DFT results

tetragonal Fr2NiCl5 in P4/mmm | r2SCAN+U+rVV10 shifted to the HSE06 gap | n_o(589 nm) 1.93 | refractive index for 589 nm light polarised parallel to the c-axis 1.84
cubic NiCo2S4 in Fd-3m | r²SCAN (remark: metallic, and in good metals electrons carry most of the heat) | κ_e (Wiedemann–Franz, 300 K) 16 W/(m K) | B/G ratio 2.27 | longitudinal sound velocity 6.51 km/s | transverse elastic wave velocity v_t 3.43 km/s | Debye sound velocity v_D 3.84 km/s | T_Debye 470 K | minimum lattice thermal conductivity κ_min 1.3 W/(m K)
monoclinic Sr2GaGe3 in Cm | r²SCAN | average volume per atom 25.2 Å3/atom
hexagonal LaNi3Cu2 in P6/mmm | r²SCAN | ε_2^inter(3 eV) 14 | ε_2^inter(5 eV) 6.5
SrCaMg2Sn2 in P-3m1 | r²SCAN | real part ε_1 of the complex permittivity for 633 nm light 13 | imaginary part of the dielectric function at 633 nm 26
Tb2Co(SO4)2(TeO3)2 in P-1 | r2SCAN+U | valence band effective density of states N_v at 300 K 4.7e+20 cm⁻³ | energy separation to the next valence band of the same spin 0.07 eV | splitting between the highest spin-up and highest spin-down valence states 0.05 eV
rhombohedral Na4Sc3RuO8 in R-3m | r²SCAN | energy separation to the next valence band of the same spin 0.05 eV
C26H18Br4CuN4O2 in P-1 | r2SCAN+rVV10 | ⟨q_Bader⟩(N) -1.29 e | ⟨q_Bader⟩(H) 0.16 e | ⟨q_Bader⟩(Cu) 0.95 e | ⟨q_Bader⟩(C) 0.19 e | ⟨q_Bader⟩(O) -1.15 e | ⟨q_Bader⟩(Br) -0.33 e
Zr3TiGa2 in Cmmm | r²SCAN | EFG tensor eigenvalue V_zz for Ti -1.00 ×10²¹ V/m² | titanium electric field gradient (EFG) asymmetry parameter 0.08 | abs(C_Q) for Ti 5.99 MHz | highest pure quadrupole resonance frequency of titanium 1.28 MHz | EFG tensor eigenvalue V_zz for Ga 2.22 ×10²¹ V/m² | gallium electric field gradient (EFG) asymmetry parameter 0.26
triclinic C17H19IrOS in P-1, 193Ir Mössbauer spectroscopy | r2SCAN+rVV10 | isomeric shift of iridium referred to Ir metal -0.62 mm/s
tetragonal ErCo2Si2 in I4/mmm | r²SCAN | C11 292 GPa | C12 108 GPa | C13 102 GPa | C33 269 GPa | C44 123 GPa | C66 135 GPa
tetragonal NbFe2Ni9 in P4/mmm | r²SCAN | Fermi-level DOS projected onto Nb 4d orbitals (per eV per Nb atom) 0.32 | Fermi-level DOS projected onto Fe 3d orbitals (per eV per Fe atom) 0.23 | Fermi-level DOS projected onto Ni 3d orbitals (per eV per Ni atom) 0.49
hexagonal Ni6Ge2B in P-62m | r²SCAN | EFG tensor eigenvalue V_zz for Ge 8.72 ×10²¹ V/m² | germanium electric field gradient (EFG) asymmetry parameter 0.00 | abs(C_Q) for Ge 41.3 MHz | highest pure quadrupole resonance frequency of germanium 6.88 MHz | EFG tensor eigenvalue V_zz for B -0.29 ×10²¹ V/m² | boron electric field gradient (EFG) asymmetry parameter 0.00
orthorhombic TlCaBrCl2 in Cmcm | r2SCAN+rVV10 | energy above the convex hull 21 meV per atom | energy of cohesion 3.78 eV atom⁻¹ | density 4.56 g cm⁻³ | energy of formation including the spin-orbit interaction -2.008 eV atom⁻¹
tetragonal AgAuAl in I4mm | r²SCAN | ⟨q_Bader⟩(Ag) -0.37 e | ⟨q_Bader⟩(Au) -1.29 e | ⟨q_Bader⟩(Al) 1.66 e
orthorhombic Ni3PtZn4 in Pmmm | r²SCAN | ρλ along the worst axis 15.1 ×10⁻¹⁶ Ω m²